- Cs$_2$Li$_2$CdHgSe$_4$ (C222, No. 21): LDA (remark: doubtful: it includes the strain energy of another functional's geometry) energy of mixing from CsLiHgSe2 and CsLiCdSe2 in the I-4m2 structure 0.318 meV/atom